First-principles data

GGA-PBEsol gives Zr4Se3S (C2, monoclinic) a G_Hill of 84.16 GPa, an isotropic Young's modulus in the Voigt–Reuss–Hill (VRH) scheme of 209.8 GPa, a Poisson's ratio from the Hill-averaged bulk and shear moduli of 0.246, an isotropic aggregate VP of 5.994 km/s, a polycrystalline shear wave velocity of 3.478 km/s and a Debye temperature from elastic wave velocities of 431.3 K. rev-vdW-DF2 gives boron triiodide (P63/m, hexagonal) (at 8 GPa) a G_Hill of 25.22 GPa, an isotropic Young's modulus in the Voigt–Reuss–Hill (VRH) scheme of 64.44 GPa, an elastic constant C11 of 97.95 GPa, an elastic constant C12 of 29.98 GPa and an elastic constant C13 of 26.41 GPa.